Q: What does BEEF-vdW give for a Nb atom occupying a vanadium lattice site (Nb_V) (next to 8 Ni and 4 V) in Ni₅V₃ [#55] (1 of 12 replaced)?
A: The density of states within about 0.4 eV of the Fermi level is 1.065 states/eV per atom.

Task: estimate the r2SCAN meta-GGA result for the inverse trirutile WCr₂O₆ (100) surface (thickness t = 9.1 Å) (remark: not the ground state).
Answer: ionization energy 6.01 eV

Q: What does HSE06 hybrid DFT give for the CaSrSb (100) surface [#139] (thickness t = 7.2 Å) (remark: doubtful: a missing or small moment may come from starting with too little spin, or none)?
A: The theoretical band gap is 0.00 eV.

Q: What does r2SCAN+D3(BJ) give for Sn substituting for Se (site 2 of 3) in Cu3PSe4 [Pmn21] (1 in 16)?
A: The substitution energy is 1.72 eV.

Task: estimate the DFT (PBEsol) result for the Ru₄YP₂ (001) surface [#136] (thickness t = 3.7 Å).
Answer: work function 4.33 eV

Q: What does DFT-LDA give for a Hg atom occupying an Al lattice site (HgAl) (next to 9 Al and 3 Mo) in Al₅Mo [#167] (1 of 40 replaced) (remark: doubtful: it includes the strain energy of another functional's geometry)?
A: The substitution energy is 0.86 eV.

Q: What does r2SCAN meta-GGA give for a Bi atom occupying a Sn lattice site (BiSn) in SnGe₃Te₄ [#160] (1 of 4 replaced)?
A: The theoretical gap between filled and empty levels is 0.000 eV.

Q: What does HSE06 hybrid DFT give for an Y atom occupying a Sr lattice site (YSr) in Rh₂SrAs₂ [#14] (1 of 8 replaced) (remark: doubtful: it includes the strain energy of another functional's geometry)?
A: The substitution energy is 0.10 eV.

Q: What does vdW-DF3-opt1 give for Hg substituting for Zn in La4Pt3Zn [Pmm2] (1 in 4)?
A: The density of states within about 0.4 eV of the Fermi level is 0.803 states/eV per atom.

Q: What does HSE06 hybrid DFT give for Zr substituting for Nb in NbVMo6 [P4/mmm] (1 in 4)?
A: The density of states within about 0.4 eV of the Fermi level is 0.443 states/eV per atom.

Task: estimate the r2SCAN+rVV10 result for a Pb atom occupying a Sb lattice site (PbSb) in Sc₄SbS₃ [#194] (1 of 6 replaced).
Answer: density of states within about 0.4 eV of the Fermi level 0.508 states/eV per atom

Q: What does DFT (PBEsol) give for a neutral Al monovacancy (VAl) (11-fold site) in Al₆Pt₄Ba [#187] (33-atom simulation cell)?
A: The density of states within about 0.4 eV of the Fermi level is 0.395 states/eV per atom.

Q: What does HSE06 hybrid DFT give for the Mo₂W₃Nb (110) surface [#74] (thickness t = 4.0 Å)?
A: The density of states within about 0.2 eV of the Fermi level is 0.757 states/eV per atom.

Task: estimate the DFT (PBEsol) result for IrZr₆Sb₂ [#189].
Answer: elastic constant C33 190.5 GPa, elastic constant C44 80.83 GPa and Poisson's ratio (Hill average) 0.282

Q: What does r2SCAN meta-GGA give for Mn₃P [#63] (remark: not the ground state)?
A: The density of states within about 0.2 eV of the Fermi level is 0.626 states/eV per atom, the spin polarisation near the Fermi level is -12.67 % and the largest spin moment on one atom is 3.591 μB.

Q: What does DFT-LDA give for a Te atom occupying a Br lattice site (TeBr) in PtBr₂I₂ [#12] (1 of 10 replaced)?
A: The net spin moment of the cell is 1.039 μB and the largest spin moment on one atom is 0.355 μB.

Q: What does DFT (PBEsol) give for Si₁₁Ge [#5]?
A: The electron effective mass is 0.20 electron masses.

Task: estimate the r2SCAN+SOC result for the Zn₂AuTi (110) surface [#216] (thickness t = 4.4 Å).
Answer: density of states within about 0.2 eV of the Fermi level 0.920 states/eV per atom

Task: estimate the r2SCAN+SOC result for the Ga₂Zn₂Y (100) surface [#129] (thickness t = 6.1 Å) (remark: doubtful: the cells may differ in a second way, such as a distortion that only some of them made, so their differences needn't come from the stated change).
Answer: work function 3.86 eV

Task: estimate the HISS result for an In atom occupying a Si lattice site (InSi) in Zr₃SiN [#63] (1 of 6 replaced).
Answer: density of states within about 0.4 eV of the Fermi level 0.359 states/eV per atom

Task: estimate the HSE06 hybrid DFT result for the (001) surface plane of Rb₂SbF₅ (rubidium pentafluoroantimonate) [#63] (thickness t = 10.2 Å).
Answer: surface energy 0.25 J/m²

Q: What does PET-MAD-S 1.6 (machine-learned potential) give for a Ta atom occupying a Ti lattice site (TaTi) in gamma-titanium aluminide [#123] (1 of 16 replaced)?
A: The substitution energy is 0.39 eV.

Task: estimate the HISS result for the Co₂Ti₂Y (100) surface [#139] (thickness t = 12.3 Å).
Answer: work function 3.46 eV

Q: What does r2SCAN meta-GGA give for AlAgMg₆ [#139]?
A: The density of states within about 0.2 eV of the Fermi level is 0.328 states/eV per atom.